Calculated properties

| Formula | Symmetry | Functional | Bulk modulus [GPa] | expt. |
|---|---|---|---|---|
| AuGaTe2 | R-3m | PET-OMat-S (machine-learned potential) | 56 | - |
| AlAg$_{3}$ | Fm$\bar{3}$m | MACE-MPA-0 (machine-learned potential) | 98 | - |
| TiSiC2 | P3m1 | PBE | 180 | - |
| ordered Si$_{1.5}$Ge$_{0.5}$C | P3m1 | PET-OMat-S (machine-learned potential) | 134 | - |
| half-Heusler PdScSb | - | rev-vdW-DF2 | 105 | - |
| AlGaInP$_{3}$ | P3m1 | PBEsol | 78 | - |
| Al$_{4}$RhIr$_{3}$ | Im$\bar{3}$m | PBE | 222 | - |
| hexagonal WC | P-6m2 | r2SCAN | 404 | bulk modulus 421 GPa |
| TaWRe2P4 | Amm2 | PET-OMat-S (machine-learned potential) | 215 | - |
| SnGe | F-43m | PBE | 44 | - |
| aluminum orthoniobate (AlNbO$_{4}$) | I4$_{1}$/a | MACE-MPA-0 (machine-learned potential) | 178 | - |
| ordered AlTe$_{0.25}$Se$_{0.5}$S$_{0.25}$ | P3m1 | r2SCAN+D3(BJ) | 30 | - |